Compound  Functional  Result
tetragonal Nb₃Si₂ (110) on an orthorhombic Ca₃GeO (100) substrate  r2SCAN+rVV10  shortest distance across 2.71 Å; interface dipole 2.88 eV
cubic TiN (100) on a cubic AlSb (110) substrate  r2SCAN+rVV10  shortest distance across 1.98 Å; interface dipole -1.68 eV
cubic Ag (111) on a tetragonal Dy₂O₂Te (103) substrate  r2SCAN+rVV10  shortest distance across 2.36 Å; interface dipole 0.945 eV
hexagonal Ru₇B₃ (0001) on a cubic CdF₂ (111) substrate  r2SCAN+rVV10  shortest distance across 2.11 Å; interface dipole -0.0341 eV
cubic Rh (100) on a monoclinic HfO₂ (101̄) substrate  r2SCAN+rVV10  shortest distance across 2.02 Å; interface dipole 0.724 eV
hexagonal Sm (0001) on a cubic CaO (100) substrate  r2SCAN+rVV10  shortest distance across 2.52 Å; interface dipole 2.61 eV
P-3m1 PtSe2(0001) on P-4m2 AlInAs2(100) [zincblende (110)]  r2SCAN+rVV10  shortest distance across 3.21 Å; interface dipole 0.180 eV
Fm-3m Al(110) on Pm-3m KTaO3(110), fit 2  r2SCAN+rVV10  shortest distance across 1.76 Å; interface dipole 0.182 eV
tetragonal CoGa₃ (100) on a cubic CuI (110) substrate  r2SCAN+rVV10  shortest distance across 2.44 Å; interface dipole -0.200 eV
orthorhombic Cu₃Ge (001) on a hexagonal ZnO (101̄0) substrate  r2SCAN+rVV10  shortest distance across 2.02 Å; interface dipole -0.0589 eV
P63mc ZnO(10-10) on P3221 SiO2(10-10)  r2SCAN+rVV10  shortest distance across 1.67 Å
cubic BaSnO₃ (100) on a tetragonal MgGeP₂ (001) substrate  r2SCAN+rVV10  shortest distance across 1.69 Å